Calculated properties

A-type La2O3, Fe_La center, charge +2, spin 7/2, about Cs symmetry, nucleus: La with 8 O at 2.35 to 2.85 Å, 4.2 Å from the atom with the most spin
functional: DD-PBE0 on HSE06 geometries
remark: hardly checked against measurements for such a metal; the isotropic part lacks core polarization
isotropic ¹³⁹La hyperfine coupling a: -3.35 MHz
axial ¹³⁹La hyperfine coupling b (A∥ = a + 2b): -0.11 MHz